When the SrHfO₃/YScO₃ heterojunction, strained to KTaO₃ (001) is calculated with a dielectric-dependent hybrid + SOC, the band offset VBM(first layer) − VBM(second layer) is -0.576 eV, the computed band gap of the first layer is 6.31 eV and the computed band gap of the second layer is 6.53 eV.
We ran r2SCAN+rVV10 with HSE06 band edges on a CuPN₂(101) (I4̄2d)/KBr(100) (Fm3̄m) heterostructure and found that its band offset VBM(film) − VBM(substrate) is 1.07 eV and its band offset CBM(film) − CBM(substrate) is -1.15 eV.
When Al(110) (Fm3̄m) deposited on MoO₃(100) (Pnma) is calculated with r2SCAN+rVV10 (remark: this method failed a lab check: work of separation), the work of separation W_sep is 2.06 J/m^2.
We ran r2SCAN+rVV10 on monolayer MoSe2 on NbSe2 and found that its unrelaxed interfacial cleavage energy is 0.309 J/m^2, its vertical separation dz at the interface is 3.40 angstrom, its WF of the contact is 5.81 eV and its vacuum level shift on adding the 2D layer is -0.337 eV.
When Si/Si0.71875Ge0.15625Sn0.125 on Si0.21875Ge0.78125(001) is calculated with HSE06 + SOC, the band offset CBM(second layer) − CBM(first layer) is 0.399 eV, the band offset VBM(first layer) − VBM(second layer) is -0.199 eV, the computed band gap of the first layer is 0.610 eV and the computed band gap of the second layer is 0.809 eV.
When Al₃Sc(111) deposited on Al₂O₃(112̄0) (corundum type) is calculated with r2SCAN+rVV10, the film–substrate separation is 1.70 angstrom.
We ran r2SCAN+rVV10 on SrSn(010) (Cmcm) deposited on Bi₂Te₃(0001) (R3̄m) and found that its shortest interfacial contact distance is 3.23 angstrom and its interface dipole is -2.02 eV.
We ran r2SCAN+rVV10 on P4/mmm CoPt(101) on P-3m1 CaMg2Bi2(0001) and found that its shortest interfacial contact distance is 2.61 angstrom and its interface dipole is 1.75 eV.
We ran r2SCAN+rVV10 with HSE06 band edges on the Pt(111) (Fm3̄m)/ThSe₂(001) (Pnma) interface, coincidence cell 2 (remark: this method failed a lab check: a barrier's change between two metals on one substrate) and found that its n-type Schottky barrier height is 0.492 eV and its p-type Schottky barrier height is 0.559 eV.
When β1-trinickel silicide is calculated with r²SCAN, the K0 is 241 GPa.
When a PtO₂/HfS₃ heterobilayer is calculated with r2SCAN+rVV10, the E_bind is 16.6 meV/Å², the interfacial distance is 3.00 angstrom and the interface dipole is 0.165 eV.
When the Ga0.6875In0.3125P/AlP heterojunction, strained to Ga0.6875In0.3125P (001) is calculated with HSE06 + SOC, the band offset CBM(second layer) − CBM(first layer) is -0.610 eV, the band offset VBM(first layer) − VBM(second layer) is 0.498 eV, the computed band gap of the first layer is 2.14 eV and the computed band gap of the second layer is 2.03 eV.
When the AlSb₀.₃₁₂₅P₀.₆₈₇₅/GaSb₀.₅P₀.₅ heterojunction, strained to AlAs (001) is calculated with HSE06 + SOC, the band offset CBM(second layer) − CBM(first layer) is 0.410 eV, the band offset VBM(first layer) − VBM(second layer) is -0.576 eV, the computed band gap of the first layer is 1.45 eV and the computed band gap of the second layer is 1.28 eV.
When Cu₄PdCa [Cmmm] is calculated with r²SCAN, the computed band gap Eg is 0.00 eV.
When an YPtSb(110) (F4̄3m)/BaSnO₃(110) (Pm3̄m) heterostructure, coincidence cell 2 is calculated with r2SCAN+rVV10 with HSE06 band edges, the band offset VBM(film) − VBM(substrate) is 3.61 eV and the band offset CBM(film) − CBM(substrate) is 1.67 eV.
We ran r2SCAN+rVV10 with HSE06 band edges on a BiScO₃(010) (Cc)/LaInO₃(100) (Pnma) heterostructure and found that its band offset VBM(film) − VBM(substrate) is 0.302 eV and its band offset CBM(film) − CBM(substrate) is -0.462 eV.